Within GFN1-xTB (tight binding), InB3P4 (P-43m, No. 215) (+1.6% [111] uniaxial strain) is found to have a total energy per atom referenced to zero strain of 1.692 meV/atom and an applied uniaxial stress (σ > 0 for tension) of 2.186 GPa.
Within DFT (PBE), HfWC2 (R-3m) is found to have a lattice constant a of 3.174 Å, a unit-cell edge length c of 15.60 Å, a theoretical density of 14.14 g/cm^3, an average nearest-neighbor distance of 2.229 Å, a shortest bond length from C to its first coordination sphere of 2.210 Å and a maximum distance from C to its first-shell neighbors of 2.286 Å.
Within PW91, MgCdCoO3 (P3m1, No. 156) (remark: doubtful: it includes the strain energy of another functional's geometry) is found to have a heat of formation of -1.43 eV/atom.
MnGeCl6 (R3, No. 146) was studied in DFT-LDA, where its mean atomic volume equals 21.6 Å³ per atom.
When Ru (P63/mmc) is measured, the shear modulus is 172 GPa. When Ru (cph, P63/mmc) is measured, the Young's modulus is 417 GPa. When Ru (hcp, P63/mmc) is measured, the Poisson's ratio is 0.25 (298 K, annealed). Within MACE-MPA-0 (machine-learned potential), fcc ruthenium is found to have a G_VRH of 214.7 GPa, a VRH Young's modulus of 527.0 GPa, an elastic stiffness constant C11 of 524.2 GPa, an elastic stiffness constant C12 of 220.5 GPa, an elastic stiffness constant C44 of 270.8 GPa and a ν_H of 0.227.
Ba3RhMn2O9 (R3m, No. 160) was studied in DFT (PBEsol), where its net magnetization equals 0.06 Bohr magnetons per atom.
Within r2SCAN+rVV10, BaSr2Sn3O9 (P4/mmm) is found to have a calculated lowest direct band-gap energy E_dir of 2.713 eV.
Within vdW-DF-C09, HfPtS4 (P2/m, No. 10) is found to have a lowest optical-branch frequency at the BZ center (negative for an imaginary mode) of -86.54 cm⁻¹.